Calculated properties

formula	case	method	remark	ΔE_seg (bulk Rh substitutional reference, negative = exothermic segregation) [eV]
Rh (fcc) sigma-3 (111)[1-10] symmetric tilt grain boundary containing F	solute replacing Rh at 2.2 Å from the GB plane, coverage of 1 atom per 0.75 nm²	r²SCAN	this method missed its lab check	-0.11